DFT results

FeAsO3 (R-3, rhombohedral), element: Li
functional: r2SCAN+U
calculated E_g after Li filling: 2.85 eV

KFeMo2O8 (P-3m1), element: Li
functional: r2SCAN+U
calculated E_g after Li filling: 2.17 eV